Computed values

We ran DD-r2SCANH on Rb2SnH5F (I4mm) and found that its calculated energy band gap is 4.46 eV.
We ran PBEsol on tetragonal WTi2B2 (P4/mbm, no. 127) and found that its lowest zone-centre optic mode frequency (negative when imaginary) is 148.2 1/cm.
We ran TASK on rhombohedral Hg2Mg3SeTe4 (R3m, no. 160) (-2% isotropic strain within the (0001) plane) and found that its calculated smallest direct gap is 1.286 eV.
When triclinic C3H5N9 (P-1, no. 2) (pressurized to 1.5 GPa) is calculated with HSE06+D3, the calculated smallest direct gap is 4.617 eV.
When ScAl3S4F4 (P3m1) is calculated with SevenNet-0+D3(BJ) (machine-learned potential) (remark: without LO-TO splitting), the highest Γ-point phonon frequency is 790 1/cm.
We ran LDA+U on monoclinic CdCu2SiS3Te (Cm, no. 8) and found that its calculated energy band gap is 0.89 eV.
We ran HSE06 on K4TlInCl6 (C2/m) (+0.5% biaxial strain in the (010) plane) and found that its calculated energy band gap is 4.28 eV.
We ran r2SCAN on orthorhombic VTa2HfO8 (C222, no. 21) (pressurized to 12 GPa) and found that its lattice constant a is 5.558 Å, its b is 9.420 Å, its c is 5.564 Å, its ρ is 8.201 g/cm³, its average nearest-neighbor distance is 1.975 Å and its shortest O–neighbor distance in the first coordination shell is 1.943 Å.
When MoAu4 (C2/m) (+2% biaxial strain in the (010) plane) is calculated with PBEsol, the density of states N(E) averaged over approximately EF ± 0.4 eV is 0.826 states/eV per atom, the largest local spin magnetic moment μ_spin is 1.441 μB, the E_strain is 4.069 meV atom⁻¹ and the avg. in-plane stress (+ = tension) is 1.773 GPa.
We ran HSE06 on a two-dimensional structure of GaB3N2P2 (-2% in-plane uniaxial strain perpendicular to the shortest lattice vector) (remark: doubtful: the cell may not be fully relaxed) and found that its EA is 3.25 eV.
When Ti3Ni3PtAs4 (Cm) is calculated with r2SCAN, the average electron effective mass is 1.31 mₑ.
When cubic silicon tetrahydride (I-43m, no. 217) is calculated with LDA, the energy at which optical absorption first reaches 10 per micrometre is 5.724 eV, the reflectance R at λ = 589 nm is 10.23 %, the real part of the complex refractive index at 589 nm is 1.940, the extinction coefficient κ (λ = 589 nm) is 0.000, the real part of the complex refractive index at 193 nm is 2.409 and the extinction coefficient κ (λ = 193 nm) is 1.987.
We ran r2SCAN on rhombohedral NiCoW2Nb4 (R-3m, no. 166) (+1% isotropic strain within the (0001) plane) and found that its (0001) out-of-plane strain is -0.787 %.
When tetragonal Sc2Sr2O5 (P4/mmm, no. 123) (-2.25% isotropic strain within the (100) plane) is calculated with PBEsol, the mean atomic volume is 13.8 A^3/atom.
We ran PBEsol on tetragonal CdAt2 (I-42d, no. 122) and found that its B0 is 9 GPa.
When rhombohedral InSbS2 (R3m, no. 160) (+1.5% isotropic strain within the (0001) plane) is calculated with rVV10, the average electron effective mass is 0.27 mₑ.